Calculated properties

Crystal; System; Functional; Remark; Result
antiferrodistortive SrTiO3; Tc on the Ti site, charge +2, spin 1/2, about C1 symmetry, nucleus: Ti with 6 O at 1.89 to 2.01 Å, 3.94 Å from the atom with the most spin; PBEsol on HSE06 geometries; "hardly checked against measurements for such a metal; some of the distortion may be the host's own"; "isotropic ⁴⁷Ti hyperfine coupling a 1.22 MHz; axial ⁴⁷Ti hyperfine coupling b (A∥ = a + 2b) 0.28 MHz"
anatase (TiO2); N on the O site paired with N on the O site, charge -1, spin 1/2, about C1 symmetry, nucleus: Ti with 5 O at 1.92 to 2.00 Å and 1 N at 1.97 Å, 1.97 Å from the atom with the most spin; r²SCAN on HSE06 geometries; "this charge is never the stable one; in a test radical the isotropic part was over 25% off the all-electron value"; "isotropic ⁴⁷Ti hyperfine coupling a 5.91 MHz; axial ⁴⁷Ti hyperfine coupling b (A∥ = a + 2b) 0.21 MHz"
AlN; interstitial H atom paired with Ti on the Al site, charge +1, spin 1/2, about Cs symmetry, nucleus: Ti with 4 N at 1.94 to 2.14 Å, part of the defect and with the most spin; PBEsol on HSE06 geometries; "transition-metal guests' couplings missed their lab check; this charge is never the stable one; much of the isotropic part may be the PAW potential's error; the orbital term is left out, and may be large"; isotropic ⁴⁷Ti hyperfine coupling a 30.6 MHz
ferroelectric orthorhombic HfO2; Ti on the Hf site paired with Mg on the Hf site, charge -1, spin 1/2, about C1 symmetry, nucleus: Ti with 7 O at 1.78 to 2.52 Å, part of the defect, 3.53 Å from the atom with the most spin; DFT-HSE06; "transition-metal guests' couplings missed their lab check; this charge is never the stable one; the electron may be partly the host's own"; "isotropic ⁴⁷Ti hyperfine coupling a 0.04 MHz; axial ⁴⁷Ti hyperfine coupling b (A∥ = a + 2b) -0.08 MHz"